## Hf-Ir-Sn compound HfIrSn (F$\bar{4}$3m, #216)
hybrid DFT (HSE06) results
remark: doubtful: it includes the strain energy of another functional's geometry
E − E(P$\bar{6}$2m): 10.14 meV/atom